First-principles data

We ran PBEsol on Pt at the Σ3 (111)[1-10] symmetric tilt grain boundary of bcc Mo (one solute atom per 0.69 nm²) (remark: only its sign in r2SCAN was checked against measurements) and found that its Rice-Wang change in the work of separation per solute atom (negative if embrittling) (solute left where the cleavage finds it) is 0.07 eV.
When Hf at the coincidence interface of Ru(0001) with Ti-terminated TiN(111) (one solute atom per 1.01 nm², matched at 16:13 surface cells, rotated by 13.9°, TiN strained by 0.3% and 0.3%) is calculated with PBEsol (remark: the same calculation in r2SCAN missed its lab check; an idealized interface, with no sites tried inside the TiN; the conductor would break within itself first), the Rice-Wang change in the work of separation per solute atom (negative if embrittling) (solute on the TiN fracture surface) is 2.12 eV.
We ran r2SCAN on Mn in hcp Ru at the symmetric tilt grain boundary with boundary plane (11-24) and rotation axis [1-100] (one solute atom per 0.65 nm²) (remark: only its sign was checked against measurements; the host has moments that may be an artifact) and found that its Rice-Wang change in the work of separation per solute atom (negative if embrittling) (solute at its most stable site on either fracture surface) is -0.83 eV and its change in the work of separation per area (solute at its most stable site on either fracture surface) is -0.21 J/m².
We ran PBEsol on tantalum at the asymmetric Σ9 (111)/(-1-15)[1-10] tilt boundary in face-centered cubic copper (one solute atom per 1.00 nm²) (remark: only its sign in r2SCAN was checked against measurements) and found that its Rice-Wang change in the work of separation per solute atom (negative if embrittling) (solute left where the cleavage finds it) is 0.93 eV.
We ran RPBE on Cl at the Σ3 (112)[1-10] symmetric tilt grain boundary of bcc W (one solute atom per 0.74 nm²) (remark: only its sign in r2SCAN was checked against measurements) and found that its Rice-Wang change in the work of separation per solute atom (negative if embrittling) (solute left where the cleavage finds it) is -5.65 eV.
We ran PBEsol on Ta→Rh substitution (Ta in place of Rh) at the Σ3 (111)[1-10] symmetric tilt GB in CsCl-structure RhAl (one solute atom per 0.61 nm²) (remark: not checked against measurements; the fracture surfaces are metastable) and found that its Rice-Wang change in the work of separation per solute atom (negative if embrittling) (solute at its most stable site on either fracture surface) is -0.67 eV.
We ran r2SCAN on the (11-21) twin boundary of WC-structure TaN doped with H on an interstitial site (one solute atom per 0.66 nm²) (remark: not checked against measurements; the host has moments that may be an artifact) and found that its Rice-Wang change in the work of separation per solute atom (negative if embrittling) (solute left where the cleavage finds it) is -1.59 eV, its change in the work of separation per area (solute left where the cleavage finds it) is -0.39 J/m² and its free-surface segregation energy from an interstitial site in bulk TaN (negative if bound) (solute left where the cleavage finds it) is -1.75 eV.
When Mo at the Cu/TaN coincidence phase boundary, (111) plane of Cu against the Ta-terminated (0001) plane of WC-type TaN (one solute atom per 0.66 nm², matched at 4:3 surface cells, rotated by 30°, TaN strained by -0.6% and -0.6%) is calculated with PBEsol (remark: the same calculation in r2SCAN missed its lab check; an idealized interface, with no sites tried inside the TaN; the conductor would break within itself first), the Rice-Wang change in the work of separation per solute atom (negative if embrittling) (solute on the Cu fracture surface) is 1.05 eV.
We ran RPBE on Ru substituting for Ni at the coincidence interface of Si-terminated NiSi2(111) with O-terminated α-quartz SiO2(0001) (one solute atom per 0.88 nm², matched at 7:4 surface cells, rotated by 19.1°, SiO2 strained by 2.4% and 2.4%) (remark: the same calculation in r2SCAN missed its lab check; an idealized interface, with no sites tried inside the SiO2; the partner has distorted; the conductor would break within itself first; the bare oxygen-rich face may have a lower form) and found that its Rice-Wang change in the work of separation per solute atom (negative if embrittling) (solute on the NiSi2 fracture surface) is 0.13 eV.
We ran r2SCAN on substitutional Mn on Si sites at the MoSi2(110)/TiN(111) interface (tetragonal MoSi2, Ti-terminated TiN) (one solute atom per 0.71 nm², matched at 4:9 surface cells, rotated by 0.1°, TiN strained by 0.9% and 0.6%) (remark: this method missed its lab check; an idealized interface, with no sites tried inside the TiN; the conductor would break within itself first) and found that its Rice-Wang change in the work of separation per solute atom (negative if embrittling) (solute on the MoSi2 fracture surface) is -0.96 eV and its change in the work of separation per area (solute on the MoSi2 fracture surface) is -0.22 J/m².